Formula	Symmetry	System	Theory	Remark	Result
AgPdZr	I4mm	-	DFT-PBEsol	-	min. optical phonon freq. at Γ (imag. as negative) 134.3 cm^-1
RuNi3Al4	P4/mmm	Cu substituting for Ni (next to 8 Al and 6 Ni), 1 in 12	DFT (r2SCAN)	-	average DOS within approximately ±0.4 eV of the Fermi level 0.434 states/eV per atom
BiSeO3Cl	P212121	neutral O interstitial, 24-atom cell	hybrid DFT (HSE06)	-	largest host-atom relaxation distance 0.957 Å
Cd2BeSeTe2	Imm2	point defect V_Te^{0} (next to 2 Be and 2 Cd), 30-atom cell	hybrid DFT (HSE06)	-	calculated widest band gap in the vicinity of the Fermi level 2.207 eV; calculated ε(lowest unoccupied) − ε(highest occupied) 2.207 eV
Mo2Ti3WC6	C2/m	point defect V_C^{0} (next to 2 Mo, 3 Ti and 1 W), 36-atom cell	hybrid DFT (HSE06)	-	average DOS within approximately ±0.4 eV of the Fermi level 0.262 states/eV per atom
InPt2Tb	P63/mmc	-	DFT-PBEsol	-	average DOS within approximately ±0.2 eV of the Fermi level 2.416 states/eV per atom; spin polarization P close to the Fermi level -79.06 %; highest spin moment of any atom 5.943 μB
In3Te2SeS	P-1	-	DFT (r2SCAN)	-	average volume per atom 27.7 Å³/atom
ZnSrOTe	P63mc	(11-20)-oriented surface, 4.2 Å film	DFT-PBEsol	-	surface energy σ 0.45 J/m²
InPd3Ti2	P-3m1	point defect Ni_Pd (next to 1 In, 6 Pd and 7 Ti), 1 in 18	BEEF-vdW	-	ΔE_sub 0.29 eV
YCuS2	Pnma	As substituting for S (4-fold site), 1 in 16	hybrid DFT (HSE06)	doubtful: it includes the strain energy of another functional's geometry	ΔE_sub 3.28 eV
ordered Hf0.5Ti0.5N	P63/mmc	(11-20)-oriented surface, 6.1 Å film	DFT (r2SCAN)	-	mean nearest-neighbour (NN) spacing 2.043 Å; height difference between the highest and lowest nuclei in the film 4.600 Å; minimum interatomic distance 1.934 Å
Al4TaTi	Cmcm	-	MACE-MPA-0 (machine-learned potential)	-	Voigt–Reuss–Hill shear modulus 77.70 GPa; isotropic Young's modulus in the Voigt–Reuss–Hill (VRH) scheme 197.8 GPa; polycrystalline Poisson's ratio ν (Hill average) 0.273; longitudinal acoustic velocity (polycrystalline average) 6.494 km s⁻¹; polycrystalline shear wave velocity 3.630 km s⁻¹; Debye temperature Θ_D from the average sound velocity 479.4 K